Simulation summary

Crystal	Symmetry	Case	Method	Remark	Result
clean AlN(10-10)	-	surface Al atom (bonded to H and 3 N; 0.1 Å above the adsorbate-free surface's top heavy atom) beside reacted GeH4 (split into GeH3 (on N) and H (on Al)), adsorption density 1.08 nm⁻²	PBEsol ΔSCF on r2SCAN+rVV10 geometries	its lab check passed, but had no case like this; its calibration, in a metal, may not carry over; other products may be lower	Al 2p3/2 core ionization energy (relative to the vacuum level of the surface with no adsorbate, calibrated using one experimental peak) 77.87 eV
gas-phase ion-pair formation e⁻ + SeH(NEt2) → SeH⁻ + NEt2⁺ (rearranged) + e⁻	-	-	ωB97M-V//ωB97X-D3(BJ)	not checked against measurements	reaction threshold energy from thermochemistry at 0 K 4.96 eV
S-for-Al substitution at the coincidence-site-lattice interface of IrAl(110) with O-terminated α-quartz SiO2(0001)	-	preferred site, area per solute 1.27 nm², surface cell ratio 10:6, relative rotation 0°, residual SiO2 strain 1.4% / -0.6%	r2SCAN meta-GGA	an idealized interface, with no sites tried inside the SiO2; the partner has distorted; the host has moments that may be an artifact	shortest S-Ir distance from the solute 2.21 Å; shortest S-O distance from the solute 2.89 Å; Bader charge of solute S -0.20 e; Voronoi cell volume of the S solute 17.8 Å3
amorphous In-Ga-Zn-O (In:Ga:Zn = 1:4:1)	-	Ga atom (bonded to 5 O and 1 H; to 5 O without the defect; 1.92 Å from the defect) at an O vacancy holding one H (charge -1; as H on metal; the missing O was bonded to 2 Ga; nearest metals Ga at 1.9 Å, Ga at 2.3 Å, Zn at 2.6 Å, Ga at 2.9 Å and Zn at 3.0 Å)	HSE06 on r2SCAN geometries	such values missed their lab check; a learned potential made the glass; metals trap two of the electrons, and in HSE06 such forms are almost never as stable as charge +1	C_Q (e²qQ/h) of ⁷¹Ga 30.0 MHz
P substituting for Ti at the coincidence interface of C54 TiSi2(001) with N-terminated TiN(111)	-	one solute atom per 1.38 nm², matched at 7:19 surface cells, rotated by 4.2°, TiN strained by -3.1% and -3.6%, with a the shortest axis and c the longest	DFT (PBEsol)	not checked against measurements; an idealized interface, with no sites tried inside the TiN; the solute relaxes over 1 Å off that site	E_seg,min (from a substitutional site in bulk TiSi2, negative if bound) -1.41 eV
GaN(10-10) with one NH2 on each surface Ga atom and one H on each surface N atom	-	O atom (in C2H3O2, which has no bond to the surface; bonded to C; accepting 2 H bonds from N; one of 2 alike) of reacted acetic acid (split into C2H3O2 (with no bond to the surface) and H (on N)), adsorption density 1.01 nm⁻²	HSE06 ΔSCF on r2SCAN+rVV10 geometries	not checked against measurements; other products may be lower	O 1s core-electron binding energy shift (ΔCEBE) relative to O bound to C in an isolated AcOH molecule -3.29 eV
cubic In2O3	-	pair made of the indium vacancy and substitutional zinc on the indium site, In sites: CN = 6 to O, d_avg = 2.18 Å, and CN = 6 to O, d_avg = 2.19 Å, M = 4 μB (q = +2), 3 μB (q = +1)	HSE06 hybrid DFT	the same atoms are lower as another defect; the spin is unsure; from an extrapolated curve; such barriers missed their lab check, and real ones can be far lower	classical electron capture barrier at charge +2 from the configuration coordinate diagram 0.26 eV; Marcus barrier for electron capture in charge state +2 0.37 eV
an O dangling bond (backed by three Hf) with F in place of the O near the interface of amorphous HfO2 on monolayer WS2	-	1.5 Å into the amorphous HfO2 from interface 2	HSE06+D3(BJ)	one site in one model; not checked against measurements	passivation reaction energy (negative if exothermic) exchanging atoms with F2 molecules and O2 molecules (Fermi level at mid-gap of monolayer WS2) -2.49 eV
O-vacancy defect in an a-In-W-O film composition of In:W = 14:1 (atomic)	-	electron chemical potential at the CBM, ½O2 as the reservoir	r2SCAN meta-GGA	a learned potential made the glass; not checked against measurements; single trapped electrons weren't searched, and may be lower in hybrids	standard deviation of the site-dependent formation energy for the charge state q = +2 0.47 eV
antiferrodistortive SrTiO3	-	substitutional mercury on the titanium site, net magnetization 0 μB (q = +2), 1 μB (q = +1)	DD-r2SCAN + one-dimensional multiphonon theory with HSE06 coupling	one charge is never the lowest (negative U); depends on the cell's size; may include a distortion of the host itself; from an extrapolated curve; other routes probably dominate; such values missed their lab check badly, and real capture can be far faster	electron capture cross-section σn at 300 K via direct multiphonon emission, defect charge q = +2 before capture 3.9e-18 cm²
β-Ga2O3	C2/m	C on O's site next to C on O's site, charge +1, spin 1/2, on the O site with 3 Ga at a mean 1.91 Å and the O site with 3 Ga at a mean 1.91 Å, about Ci symmetry, nucleus: C with 1 C at 1.30 Å and 2 Ga at 1.97 to 2.13 Å, part of the defect and with the most spin, mean of 2 alike	r2SCAN on HSE06 geometries	-	∫(ρ↑ − ρ↓) dV over the atom's Voronoi cell 0.226 electrons
the aqueous oxidation of the Si-Si bond of SiH2(SiH3)-SiH3 (a cluster model of silicon) by H2O2 with H3O⁺	-	3 further explicit waters, etchant at 1 mol/L, its parts already together, one-step oxidation	PBE0-D3(BJ)/SMD//B3LYP-D4	this method missed its lab check; the change with temperature is unreliable	base-10 logarithm of the per-bond Eyring rate in s⁻¹ at 80 °C and a pre-associated etchant concentration of 1 mol L⁻¹ -6.3
Hf0.5Zr0.5O2 (Pca2₁) doped with Ti at 12.5% of the cation sublattice	-	film orientation (111), biaxial strain 0%, one Hf14Zr14Ti4O64 SQS, switching path: uniform, via Pbcm, oxygen through the cation planes	HSE06 on r2SCAN+rVV10 geometries	-	theoretical band gap (at the transition state) 4.6 eV
InGaZnO4 in non-crystalline form	-	reaction Zn-O + H2 → Zn-H + H-O of one molecule with one Zn-O bond, at one 1.97 Å bond picked for a low transition state, with the attacked Zn bonded to 4 O, and the leaving O to 2 Zn and 2 In at angles of 84°, 113° and 166° to the bond, in the product	r2SCAN+rVV10	a learned potential made the glass; other bonds change too; reducing the cations instead may be far more favourable	q_Bader(attacked Zn) 1.19 e; Bader charge on the leaving O atom -1.31 e; Bader charge on the attacking H atom of the molecule -0.32 e; Bader effective charge of the H atom that undergoes transfer 0.63 e
H_fcc/Ru(0001) at θ_H = 1	-	N atom (in C8H23N2Si; bonded to 2 C and Si) of reacted SiH2(NEt2)2 (turned into C8H23N2Si (with H from the slab, on Ru)), adsorption density 0.63 nm⁻²	r2SCAN ΔSCF on r2SCAN+rVV10 geometries	its lab check passed, but had no case like this; other products may be lower	binding energy of the N 1s photoemission line (zero at the Fermi level, calibrated using one measured line) 398.54 eV
α-cristobalite SiO2(101) with 2.4 OSiMe3 and 2.4 OH per nm²	-	Cl atom (in Cl2OS; bonded to S; Cl-S 2.43 Å) of reacted SOCl2 (turned into CH3Cl2OS (with CH3 from the slab, on Si)), coverage 0.61 per nm²	HSE06 ΔSCF on r2SCAN+rVV10 geometries	not checked against measurements; one of several forms of this termination; other products may be lower	Cl 2p3/2 core-electron binding energy shift (ΔCEBE) relative to Cl bound to S in an isolated SOCl2 molecule -4.54 eV
MgO	-	pair made of substitutional scandium on the magnesium site and substitutional lithium on the magnesium site, charge +1, spin 1/2, about Cs symmetry, nucleus: O with 6 Mg at 2.08 to 2.14 Å, 2.93 Å from the atom with the most spin, mean of 2 alike	DD-PBE0 on HSE06 geometries	HSE06, which gave the structure, may spread the hole too far	isotropic hyperfine parameter a for ¹⁷O -3.07 MHz; anisotropic part b of the ¹⁷O hyperfine interaction (A∥ = a_iso + 2b) -6.23 MHz; ¹⁷O quadrupole coupling constant -0.91 MHz; ∫(ρ↑ − ρ↓) dV over the atom's Voronoi cell 0.034 electrons
AlH(CH3)2* → Al(CH3)2* + H* on Br-precovered Al/Sc-terminated Al3Sc(111) (8.6 Br/nm²)	-	lateral cell area: 1.16 nm²	harmonic transition-state theory on optB88-vdW//rev-vdW-DF2	the same calculation in rev-vdW-DF2 missed its lab check on clean surfaces' barriers; the layer rearranges into a higher form than its reference, and a lower one may exist; an adsorbed state may be short-lived; the saddle has no imaginary mode on a rigid slab	common logarithm of the rate constant of the back reaction in s⁻¹ per site, at 300 °C and unit coverages 6.7
a single Ru adatom at a close-packed step of Ni(100)	-	-	RPBE	the adatom is metastable, as it's lower once it enters or rearranges the surface	shortest distance to an Ni atom at the bottom of the step 2.44 Å; AIM atomic charge at the step's foot -0.01 e; absolute Hirshfeld spin magnetic moment at the base of the step 2.13 Bohr magnetons
bare Mo(110)	-	band of the Si-H stretch of SiH bonded to four Mo (one mode per cell) at the reacting site after the step SiH2* → SiH* + H* (earlier: SiH4 dissociates at its bond to H, then the fragment gives H to the face), 1.1 nm² cell	rev-vdW-DF2	such values missed their lab check in r2SCAN+rVV10; the product may have lower forms	harm. freq. 2086 cm-1
4H-SiC	P6_3mc	arsenic interstitial, 4H, charge state 0, 1 unpaired spin, Nd = 1×10²⁰ cm⁻³, directionally averaged	r2SCAN + T-matrix and Boltzmann transport	this method missed its lab check; leaves out scattering by the defect's spin or reorientation	kL (T = 300 K, boundary scattering length 20 nm) 21.1 W/m·K; kL (T = 300 K, boundary scattering length 100 nm) 39.1 W/m·K; kL (T = 300 K, boundary scattering length 1000 nm) 63.3 W/m·K
the reaction Al(CH3CH(CH2)CH3)(dmap)* → Al(CH3CH(CH2)CH3)* + dmap* on Al/Cu-terminated η2-CuAl(001) (axes b < c < a)	-	dmap: 1-dimethylamino-2-propoxide	r2SCAN+rVV10//rev-vdW-DF2	the same calculation in rev-vdW-DF2 missed its lab check; DFT didn't follow the whole path	ETS − EIS, with the adsorbed reactant as initial state 1.59 eV
layer of N adatoms on Si-terminated TaSi2(10-12)	-	4.9 N atoms per nm²	rev-vdW-DF2	this method missed its lab check on pure metals	reaction energy per N atom for NH3(g) → N* + 3/2 H2(g), negative if exothermic -0.31 eV
[Pt(CH3N5)(OH)4(H2O)]⁰(aq)	-	octahedral, singlet, ligand bound by 1 ring N, protonated at ring N; ligand, in any protonation state: 5-aminotetrazolate	B3LYP-D4/C-PCM with 12 explicit outer waters	-	mean Pt–N_ring bond distance 2.041 Å; mean platinum–oxygen distance for coordinated OH⁻ 2.012 Å; mean Pt–O(H2O) bond length 2.078 Å; total number of HBs donated to the outer solvating waters 7; nHB accepted from outer-shell waters 7